{"formula": "aminated (001) surface of monoclinic HfO2 with 3.8 bridging NH2 and 3.8 bridging OH groups per nm²", "case": "O atom (bonded to Mo; accepting an H bond from N; one of 2 alike) of intact adsorbed MoO2Cl2, coverage 0.95 per nm²", "xc": "PBEsol ΔSCF on r²SCAN+rVV10 geometries", "remark": "its lab check passed, but had no case like this; the surface is metastable, as it has a lower form", "binding energy Eb of the oxygen 1s level with respect to the vacuum level of the surface without adsorbates (calibrated to one measured line) [eV]": 535.35, "ΔEB(O 1s) relative to the substrate line [eV]": 0.54}
{"formula": "α-cristobalite SiO2(101) surface with 4.9 single silanol groups per nm²", "case": "surface O atom (bonded to Si, and to Zn of the adsorbate; 0.2 Å below the adsorbate-free surface's top heavy atom) beside the adsorbed product of the step O-ZnMe* + O3 → O-Zn(OOOMe)* (earlier: ZnMe2 binds at O-H and loses Me as CH4), coverage 0.61 per nm²", "xc": "PBEsol ΔSCF on r²SCAN+rVV10 geometries", "remark": "its lab check passed, but had no case like this; the product may have lower forms", "binding energy Eb of the oxygen 1s level with respect to the vacuum level of the surface without adsorbates (calibrated to one measured line) [eV]": 536.48, "ΔEB(O 1s) relative to the substrate line [eV]": -1.46}